First-principles data

TiAg<sub>2</sub> (#191); EAM (force field); V/N 18 Å3/atom